Computed values

1. configuration 410031 of the +2 charge state of the defect formed by inserting 1 carbon atom(s) and 2 silicon atom(s) into the Si lattice: PBEsol energy relative to the initial configuration -0.32 eV